{"compound": "LaIrAl", "space_group": "P-62m, no. 189", "system": "(10-10) face, 12.2 Å film", "method": "r²SCAN", "workfunction [eV]": 2.43}